{"formula": "tetragonal Ti3SiCN3", "sg": "P4mm", "xc": "SevenNet-l3i5 (machine-learned potential)", "heat of formation [eV atom⁻¹]": -1.15}
{"formula": "Li3As", "sg": "P63/mmc", "xc": "PBEsol", "directionally averaged hole effective mass (harmonic mean) [m_e]": 0.492, "VRH shear modulus G [GPa]": 31.60, "E_Hill [GPa]": 73.62, "C11 [GPa]": 92.42, "C12 [GPa]": 19.71}